Formula & Case & Functional & Remark & QTAIM charge of the Hf atom [e] & Total net charge on the ligands (Bader) [e] & Outward displacement Δz of the hafnium atom [angstrom] & Length of the shortest bond between Hf and a surface atom [angstrom] & Number of remaining Hf–surface bonds \\
\hline
surface-fluorinated monoclinic HfO$_2$($\bar{1}$11) (F coverage: 18.3 atoms/nm²) & top Hf atom (originally bonded to 6 F; already out on the surface, 6.3 Å from its lattice site) carrying 3 tfac (the surface has 3 F fewer; tfac = trifluoroacetylacetonate), on a reconstructed surface, cell area 1.31 nm² & r2SCAN+rVV10 & a state may be metastable; crowded by its periodic images; the surface has many rebuilt forms, and lower ones may exist; the surface is metastable, as it has a lower form & 2.83 & -1.93 & -0.06 & 2.13 & 2 \\